Simulation summary

HSE06 run on K3AlF6 (potassium hexafluoroaluminate) (No. 87) finished: calculated Eg (direct) = 8.763 eV
MN15-L run on CaMgTi2O6 (No. 31) finished: calculated Eg (direct) = 3.489 eV
CAM-B3LYP run on GeAsSe (No. 52), (001) biaxial strain, ε = +2.25% finished: calculated Eg (direct) = 4.944 eV
AK13 run on InWN3 (Pmc21), +3% biaxial strain in the (001) plane finished: calculated Eg (direct) = 1.573 eV
PBEsol0 run on LiNbO3-type lithium tantalate, +1.12% [0001]/[11-20] shear strain finished: calculated Eg (direct) = 5.987 eV; vs experiment: unstrained LiTaO3 (R3c): smallest direct gap 4.9 eV (298 K)
LDA run on GaBN2 (No. 39) finished: calculated Eg (direct) = 3.323 eV
HSE06 run on NiZnC4N4 (No. 132), under 3 GPa finished: calculated Eg (direct) = 4.871 eV
HSE06 run on LuZnPO (No. 166), uniaxial [0001] strain of -1.2% finished: calculated Eg (direct) = 1.980 eV, E_strained − E_unstrained = 1.289 meV atom⁻¹, uniaxial tensile stress (negative in compression) = -2.041 GPa
HSE06 run on α-niobium dioxide (No. 88), +2.4% [001]/[110] shear strain finished: calculated Eg (direct) = 1.603 eV, E_strained − E_unstrained = 1.999 meV atom⁻¹, shear stress component = 2.273 GPa
HSE06 run on BaAgNaSe2 (No. 67), lattice parameters set to BaAgCuSe2 values finished: calculated Eg (direct) = 1.965 eV, orientationally averaged effective hole mass (harmonic average) = 0.515 mₑ, G_VRH = 20.84 GPa, modulus of elasticity (Hill average) = 55.40 GPa, Poisson's ratio νH in the Hill approximation = 0.329, polycrystalline longitudinal sound velocity = 3.779 km s⁻¹
HSE06 run on Al2O3 (alumina) (No. 61) finished: calculated Eg (direct) = 7.669 eV; vs experiment: Al2O3 (α, R-3c): band gap 8.8 eV (300 K)
SCAN+rVV10 run on Bi2TaSbO8 (P2/c) finished: calculated Eg (direct) = 3.029 eV
r²SCANh run on Cd4MgSTe4 (No. 8) finished: calculated Eg (direct) = 1.797 eV
HSE12s run on Au2GaAsSe4 (No. 82) finished: calculated Eg (direct) = 1.338 eV
PBE0 run on CaMgGe (P-62m), +0.8% uniaxial strain along [0001] (remark: doubtful: the run may have ended in a false, metastable or unconverged electronic or spin state) finished: calculated Eg (direct) = 0.274 eV, optical transition energy (median) = 2.573 eV
r²SCAN+rVV10 run on Bi3SbTe6 (No. 166), under 4 GPa finished: calculated Eg (direct) = 0.289 eV
HSE06 run on Hg3Zn3SSe5 (P3m1), +3.6% biaxial strain in the (0001) plane finished: calculated Eg (direct) = 0.647 eV
HSE06 run on BaCa3Te4 (No. 65) finished: calculated Eg (direct) = 2.276 eV, G_VRH = 22.47 GPa, modulus of elasticity (Hill average) = 55.96 GPa, Poisson's ratio νH in the Hill approximation = 0.245, polycrystalline longitudinal sound velocity = 3.839 km s⁻¹, transverse acoustic velocity vT in polycrystalline form = 2.230 km s⁻¹
HSE06 run on Ga5AlP4Sb2 (P3m1) finished: calculated Eg (direct) = 0.162 eV
HSE06+D3(BJ) run on OsO2F4 (No. 169) finished: calculated Eg (direct) = 3.855 eV
PBE0 run on CsGeTaS5 (No. 2), (001) biaxial strain, ε = +3.6% finished: calculated Eg (direct) = 2.826 eV
HSE06 run on MgCdS2 (No. 156), +2% (10-10) biaxial strain, out-of-plane dimension fixed finished: calculated Eg (direct) = 2.834 eV, orientationally averaged effective hole mass (harmonic average) = 0.598 mₑ, E_strained − E_unstrained = 7.638 meV atom⁻¹, average of the two in-plane principal stresses (tension taken as positive) = 2.445 GPa
HSE06 run on BeCd3Te4 (No. 115) finished: calculated Eg (direct) = 1.858 eV
LDA run on C6Cl2N2S4 (No. 14), (001) biaxial strain, ε = +2.4% finished: calculated Eg (direct) = 0.974 eV
B3LYP run on POCl3 (No. 31) finished: calculated Eg (direct) = 6.751 eV, optical transition energy (median) = 12.28 eV
HSE06+D3 run on C8H26Al2N4 (No. 2), under 4.5 GPa finished: calculated Eg (direct) = 5.322 eV
TASK run on BiSb3S2Se2Te2 (No. 6), uniaxial [100] strain of -1.2% finished: calculated Eg (direct) = 0.872 eV
HSE06 run on BeCd2Se2Te (P3m1) finished: calculated Eg (direct) = 1.885 eV, orientationally averaged effective hole mass (harmonic average) = 0.300 mₑ
r²SCAN run on Be2Ag4SiGeS8 (No. 38) finished: calculated Eg (direct) = 1.328 eV
PBEsol run on Bi3O4At (No. 123) finished: calculated Eg (direct) = 1.251 eV
HSE06 run on Ba2ScBiO6 (No. 148), lattice parameters set to Pb2ScBiO6 values finished: calculated Eg (direct) = 3.990 eV
r²SCAN run on PdGeS2Te (C2/m) finished: calculated Eg (direct) = 1.117 eV